SrCd2Ag3 (P6/mmm)
functional: HSE06
remark: doubtful: it includes the strain energy of another functional's geometry
ΔHf: -0.2 eV/atom

MgCdPt2In2 (P-4m2), +2% biaxial strain in the (001) plane
functional: LDA
N(E) within ~0.2 eV of EF: 0.425 states/eV per atom

WTi2VC4 (Pmm2)
functional: LAK
N(E) within ~0.2 eV of EF: 0.740 states/eV per atom

CaGa2S3Se (P1)
functional: r2SCAN
εs: 10